{"compound": "the reaction Si2H6* → 2 SiH3* on Mo(321) precovered with 3.6 N(CH3)2 per nm²", "system": "1.11 nm² cell", "method": "rev-vdW-DF2", "remark": "not checked against measurements; an adsorbed state may be short-lived; only a state on top of the layer, and a chemisorbed one may have been missed; it may split as it lands", "reaction energy (each species adsorbed separately) [eV]": -3.11}
{"compound": "N(CH3)2* on Al/Cu-terminated θ-CuAl2(101)", "method": "optB88-vdW//rev-vdW-DF2", "remark": "the same calculation in rev-vdW-DF2 missed its lab check", "formation energy (against CH4(g), NH3(g) and H2(g)) [eV]": 0.70}
{"compound": "a-InGaO (In:Ga = 1:5)", "system": "O atom (neighbours Ga at 1.81 Å (which has 4 O), Ga at 1.96 Å (5 O), Ga at 1.98 Å (5 O)), defect-free, quenched sample 2, 1 eV broadening, energy scale calibrated to ZnO's measured peak", "method": "r2SCAN with a full core hole", "remark": "not checked against measurements; a learned potential made the glass", "peak cross-section of the O K-edge absorption (1st of 4 peaks) [Mb]": 0.92, "peak cross-section of the O K-edge absorption (2nd of 4 peaks) [Mb]": 0.85, "peak cross-section of the O K-edge absorption (3rd of 4 peaks) [Mb]": 0.96, "peak cross-section of the O K-edge absorption (4th of 4 peaks) [Mb]": 0.48}
{"compound": "amorphous 5:1:6 indium-gallium-zinc oxide", "system": "In atom (with a share of the trapped electrons; neighbours O at 2.08, 2.17, 2.23 and 2.39 Å; nearest metal In at 2.96 Å; 3.98 Å from the defect) at an O vacancy holding one H (charge -1; as H on metal; the missing O was bonded to 4 Zn; nearest metals Zn at 1.8 Å, Zn at 1.9 Å, Zn at 2.1 Å, Zn at 2.1 Å and Ga at 3.5 Å)", "method": "LAK on r2SCAN geometries", "remark": "such values missed their lab check, which had only other elements; a learned potential made the glass; it may ionize in a larger cell; metals trap two of the electrons, and in HSE06 such forms are almost never as stable as charge +1", "quadrupole coupling C_Q of ¹¹⁵In [MHz]": -289, "field-gradient asymmetry η": 0.29}
{"compound": "surface-hydroxylated α-Al2O3(0001) with bridge-bonded OH at an areal density of 15.3 nm⁻²", "system": "gain peak (mostly the O-H stretch of hydrogen-bonded OH bonded to two Al and Ru; the lower in wavenumber of 2 such) in the infrared difference spectrum (after less before, reacting groups only, field normal to the surface, 20 cm-1 line width) of the step O-H* + RuCp2 → O-Ru(C5H5)* + CpH, 1.4 nm² cell", "method": "r2SCAN+rVV10", "remark": "not checked against measurements; the product may have lower forms", "infrared intensity gained (per cell, as that of one line of the same height) [km/mol]": 9.7}
{"compound": "aqueous cleavage of the Si-Si bond of SiF-Si at a corner of a ten-atom cage cut from silicon and capped with H, as on a (111) face (a cluster model of silicon) by acid hydrolysis with H3O⁺", "system": "3 further explicit waters, etchant at 1 mol/L, an alternative to the lowest path found, direct path with no adduct", "method": "ωB97M-V/SMD//B3LYP-D4", "remark": "this method missed its lab check; a structure keeps a stray imaginary mode; probably too high, as the hydronium must stay beside the bond", "Gibbs energy barrier at 25 °C (largest rise from the reactants or any minimum reached first) [kJ/mol]": 167.4}
{"compound": "Sb_6 on clean Ge(100)-p(2×2) with buckled dimers", "system": "lowest heaped or upright form", "method": "r2SCAN+rVV10", "remark": "may include a change of the surface itself", "shortest Sb-Sb distance within the cluster [Å]": 2.85, "shortest distance to a surface Ge atom [Å]": 2.60, "net Bader charge on the cluster [e]": 0.17, "net Hirshfeld spin moment on the cluster [μB]": 0.0, "adhesion energy against the free cluster frozen in this shape (positive if bound) [eV]": 8.61}
{"compound": "the aqueous equilibrium [Sc(H3SiO4)(H2O)5]²⁺ + H3SiO4⁻ ⇌ [Sc(H3SiO4)2(H2O)4]⁺ + H2O", "system": "ligand, in any protonation state: silicate", "method": "r2SCAN-D4/SMD//B3LYP-D4 with 12 explicit outer waters", "remark": "the same calculation in ωB97M-V/SMD missed its lab check; the method's mean absolute error on like measurements is 2.9 log units", "log10 of the binding constant at 25 °C": 7.1}
{"compound": "AlN (000-1) surface, 2×2, Al adatoms, otherwise adsorbate-free", "system": "reaction Al(CH3)3(g) → Al(CH3)2* + CH3* (dissociative adsorption; Al(CH3)2 goes to the N rest atom and CH3 to the Al adatom) at an adatom and the nearest rest atom (bare Al and bare N), 1.00 nm² cell", "method": "r2SCAN+rVV10", "zero-point correction to the activation barrier (from the adsorbed state) [eV]": -0.01, "zero-point correction to the transition-state energy (relative to the separated reactants) [eV]": -0.02, "zero-point correction to the adsorption energy before reaction [eV]": -0.01}
{"compound": "reaction Ru(C2H5)Cp(CO)2* → Ru(CH3CH)Cp(CO)2* + H* on Ru(0001) precovered with 10.1 O per nm²", "system": "1.59 nm² cell", "method": "r2SCAN+rVV10//rev-vdW-DF2", "remark": "the same calculation in rev-vdW-DF2 missed its lab check on clean surfaces' barriers; the barrier may be too high, as the path starts above the reactants' lowest state", "activation barrier from the adsorbed reactant [eV]": 1.28}
{"compound": "TiSi2", "space_group": "Cmcm", "system": "free-standing 1.47 nm diameter [100] nanowire, 42 atoms per repeat, as Ti14Si28, 300 K, current along the wire, by projection on atomic spheres", "method": "r2SCAN meta-GGA", "remark": "magnetic here, unlike the bulk, perhaps spuriously; functionals differ widely on its moments; its moments gain little, and may vanish with more k-points", "share of the ballistic conductance (on the undercoordinated atoms) [%]": 66.0}
{"compound": "a-InGaO (In:Ga = 2:1)", "system": "O atom (bonded to 3 In and 1 Ga; 2.75 Å from the defect) at an O vacancy (charge +2; the missing O was bonded to 4 In; nearest metals In at 2.3 Å, In at 2.4 Å, In at 2.5 Å, In at 2.8 Å and In at 3.0 Å)", "method": "r2SCAN meta-GGA", "remark": "not checked against measurements; a learned potential made the glass; without the cell's charged background, about 0.2 eV higher per unit of positive charge; with the core hole its sign may differ", "initial-state O 1s binding-energy shift (relative to its element's mean in the defect-free film) [eV]": 0.57, "initial-state O 1s binding-energy shift (relative to the same atom without the defect) [eV]": 0.14}
{"compound": "a single Ag adatom on bare wurtzite ZnO(10-10)", "method": "transition-state theory on rev-vdW-DF2 with r2SCAN+rVV10's prefactor", "remark": "the same calculation in r2SCAN+rVV10 missed its lab check on barriers; only a scale, as the barrier is under 3 kT", "rate per path of hopping in the easiest direction (25 °C) [s⁻¹]": 1.7e+11, "rate per path of hopping in the easiest direction (100 °C) [s⁻¹]": 2.4e+11, "rate per path of hopping in the easiest direction (250 °C) [s⁻¹]": 3.7e+11, "rate per path of hopping in the easiest direction (400 °C) [s⁻¹]": 4.6e+11}
{"compound": "interstitial Co in amorphous ZrO2", "system": "charge +1, mean over cells' lowest sites", "method": "r2SCAN meta-GGA", "remark": "a learned potential made the glass", "Bader charge of Co [e]": 0.88, "net spin moment [μB]": 2}
{"compound": "the first transition state in the aqueous cleavage of the Si-N bond of Si(NH2)(OH)2-N(SiH3)2 (a cluster model of silicon nitride) by H3PO4 with H3O⁺", "system": "3 further explicit waters, etchant at 1 mol/L, its parts already together, associative path; at this point: Si-O forms", "method": "B3LYP-D4/C-PCM", "Si-N distance (bond to the leaving group) [Å]": 1.708, "magnitude of the imaginary frequency [cm-1]": 66, "Si-O distance (forming bond) [Å]": 2.343, "angle between the forming bond and the bond to the leaving group [degrees]": 83}
{"compound": "aqueous cleavage of the Si-N bond of Si(SiH3)3-NHSiH3 (a cluster model of silicon-rich nitride) by acid hydrolysis with H3O⁺", "system": "3 further explicit waters, etchant at 1 mol/L, associative path", "method": "ωB97M-V/C-PCM//B3LYP-D4", "remark": "this method missed its lab check; rough, as its top isn't a saddle; ωB97M-V's Si-N barriers are far below those from measured etch rates", "Gibbs energy barrier at 25 °C (largest rise from the reactants or any minimum reached first) [kJ/mol]": 43.0, "log10 of the Eyring rate per bond in s⁻¹ (25 °C, 1 mol/L of etchant)": 5.3}
{"compound": "sublimation Li2(C11H26N3)2(s) → Li2(C11H26N3)2(g) (C11H26N3 has SMILES CN(C)CCN(C)CC[N-]C(C)(C)C)", "system": "molecular crystal, space group P21/c, 4 formula units per primitive cell, an ordered model of a disordered crystal", "method": "r2SCAN-D4//rev-vdW-DF2", "remark": "the same calculation in rev-vdW-DF2 missed its lab check on differences between like compounds", "static sublimation energy (no vibrations) [kJ/mol]": 118.1, "sublimation enthalpy at 298 K (estimated as the static energy minus 2RT) [kJ/mol]": 113.1, "D4 dispersion part of the static sublimation energy [kJ/mol]": 83.6}
{"compound": "monoclinic hafnium oxide", "system": "Sc–Zr complex (Sc_{Hf}–Zr_{Hf}), charge +1, spin 1, about C1 symmetry, nucleus: Hf with 7 O at 2.04 to 2.24 Å, 2.16 Å from the atom with the most spin", "method": "r2SCAN on HSE06 geometries", "net spin on the atom (in its Voronoi cell) [electrons]": -0.013}
{"compound": "pristine (-111) facet of monoclinic-phase ZrO2", "system": "ordered monolayer of the alcohol C4H10O (R-OH → RO* + H*, R = butyl, H* on a surface anion)", "method": "BEEF-vdW on rev-vdW-DF2 geometries", "remark": "not checked against measurements; a small difference, which magnifies errors; at one density or more, protons moved, so the layer isn't quite the equation's product", "reaction energy per added molecule (on going from 2.25 to 4.51 per nm², negative if favourable) [eV]": -1.0}
{"compound": "Cu(100) with adsorbed SiF4 and no other surface species or termination layer", "system": "coverage 0.99 per nm², intact", "method": "r2SCAN+rVV10", "shortest nonbonded distance from adsorbate F to surface Cu [Å]": 2.96, "largest change in Si-F bond length on adsorption [Å]": 0.004}
{"compound": "low quartz (silica)", "system": "P–S complex (P_{Si}–S_{O}), charge 0, spin 1/2, about C1 symmetry, nucleus: O with 1 P at 1.63 Å and 1 Si at 1.64 Å, 1.63 Å from the atom with the most spin", "method": "DD-PBE0 on HSE06 geometries", "remark": "this charge is never the stable one", "isotropic ¹⁷O hyperfine coupling a [MHz]": -94.7, "axial ¹⁷O hyperfine coupling b (A∥ = a + 2b) [MHz]": -26.2, "quadrupole coupling eQVzz/h of ¹⁷O [MHz]": -6.15, "net spin on the atom (in its Voronoi cell) [electrons]": 0.147}
{"compound": "a shorted capacitor of polar (Pca21) Hf0.5Zr0.5O2 (001) between W(110) electrodes", "system": "8 cation planes thick, ordered alloy, bcc W strained to fit the film, abrupt single-domain model, polarization counted from cubic fluorite, with 1/2 F added for each outermost cation at its top interface, at the top electrode", "method": "RPBE on r2SCAN+rVV10 geometries", "remark": "the same calculation in r2SCAN+rVV10 missed its lab check; includes any change in the interface's bonding", "change in the electron barrier on polarization switching (pointing away from the electrode minus toward it) [eV]": -0.75}
{"compound": "additional F atom in a-Ta50N32O18", "system": "in one cell, at the highest saddle of the easiest endless path, with nearby atoms O 2.14, Ta 2.20, O 2.33, O 2.34, Ta 2.35, Ta 2.41 Å away, without zero-point energy", "method": "PBEsol on rescaled r2SCAN geometries", "remark": "not checked against measurements; a site's energy may be too low, if the glass itself settled; a cell of the glass isn't fully settled; the settled glass's own saddles weren't calculated, which makes the barrier unsure; a most stable site has a host atom moved to another place, and a lower one may have been missed; for H in metallic glasses such barriers are mostly above the measured ones; a learned potential made the glass", "activation energy of diffusion [eV]": 3.78}
{"compound": "bare monoclinic WO3(001)", "system": "etch step NF3(g) → F (on 1 W) + NF2 (on 1 O) (NF3 breaking its N-F bond), 1.08 nm² cell", "method": "ωB97M-V//r2SCAN+rVV10", "remark": "not checked against measurements", "adsorption energy before reaction (negative if bound) [eV]": -0.47, "reaction energy (from the separated reactants to the product) [eV]": -0.55}
{"compound": "gas-phase ion-pair formation e⁻ + MgCp(OSiMe3) → Mg(OSiMe3)⁺ (rearranged) + Cp⁻ + e⁻", "method": "B2GP-PLYP-D3(BJ)//ωB97X-D3(BJ)", "remark": "not checked against measurements", "thermochemical threshold energy at 0 K [eV]": 8.82}
{"compound": "amorphous InGaZnO4 with 6.9 OH/nm²", "system": "band of the bend of OH bonded to Hf and In (the higher in wavenumber of 2 such; one mode per cell) at the reacting site before the step O-H* + O-HfCl3* → (O)2HfCl2* + HCl (earlier: HfCl4 binds at O-H and loses Cl as HCl), 1.2 nm² cell", "method": "rev-vdW-DF2", "remark": "such values missed their lab check in r2SCAN+rVV10; one small patch, and a learned potential made the glass", "harmonic wavenumber [cm-1]": 1112}
{"compound": "nickel disilicide", "space_group": "Fm-3m, cubic", "system": "vacancy-mediated Pd diffusion, on Si's site, paired with a vacancy of Si", "method": "r2SCAN meta-GGA", "remark": "this method missed its lab check; a lower, disordered structure isn't counted; may not be converged with the cell's size", "activation energy of diffusion at a fixed vacancy concentration [eV]": 2.03}
{"compound": "a-InZnO (In:Zn = 2:1)", "system": "In atom (neighbours O at 2.07, 2.19, 2.22, 2.27 and 2.35 Å; H at 1.83 Å; nearest metal In at 3.12 Å; 1.83 Å from the defect) at interstitial H (charge -1; as H on metal; nearest metals In at 1.8 Å, In at 2.1 Å, In at 2.4 Å, Zn at 3.0 Å and Zn at 3.1 Å)", "method": "LAK ΔSCF on r2SCAN geometries", "remark": "not checked against measurements; a learned potential made the glass; usually not the lowest form at this charge; without the cell's charged background, about 0.2 eV higher per unit of positive charge", "core-level In 3d binding-energy shift (relative to its element's mean in the defect-free film) [eV]": -0.44}
{"compound": "CuAu-I ordered InGaAs2", "space_group": "P-4m2", "system": "Be on Ga's site, In and Ga in alternate (001) planes (the real alloy is mostly random), charge -1, atom: Ga with 4 As at 2.47 to 2.49 Å, 4.1 Å from the defect", "method": "PBEsol ΔSCF on r2SCAN geometries", "remark": "such values missed their lab check, which had only other elements; one k-point can split like atoms by about 0.3 eV", "core-level Ga 2p binding-energy shift (relative to the perfect crystal) [eV]": -0.22}
{"compound": "near-surface O migration away from the bulk at stepped Ir(211)", "system": "the most weakly bound atom of an adsorbed layer of 5.5 O atoms/nm² (4 per cell), with the others left on the surface, from its most stable site up to 2.15 Å deep to that on the surface", "method": "BEEF-vdW + harmonic transition-state theory on rescaled rev-vdW-DF2 geometries and vibrations", "remark": "not checked against measurements; the highest saddle may be that of a move along the surface; rough, as the saddle is mainly a motion of other atoms; the saddle leads to a state with a displaced host atom", "log10 of the rate constant in s⁻¹ (200 °C)": 13.0, "log10 of the rate constant in s⁻¹ (300 °C)": 13.1, "log10 of the rate constant in s⁻¹ (400 °C)": 13.1}
{"compound": "wurtzite gallium nitride", "system": "Si–Zn complex (Si_{Ga}–Zn_{Ga}), charge 0, atom: Zn with 4 N at 2.00 to 2.10 Å, part of the defect", "method": "HSE06 ΔSCF on r2SCAN geometries", "remark": "such values missed their lab check, which had only other elements", "core-level Zn 2p binding-energy shift (relative to Zn on Ga's site at charge -1) [eV]": 0.57}
{"compound": "bare SnO2 rutile (110) surface", "system": "surface Sn atom (bonded to 5 O, and to O of the adsorbate; 1.5 Å below the adsorbate-free surface's top heavy atom; one of 2 alike) beside reacted acetic acid (split into C2H3O2 (on Sn) and H (on O)), coverage 0.78 per nm²", "method": "HSE06 ΔSCF on r2SCAN+rVV10 geometries", "remark": "its lab check passed, but had no case like this; other products may be lower", "core-level Sn 3d5/2 binding-energy shift (relative to the substrate's own line) [eV]": 0.32}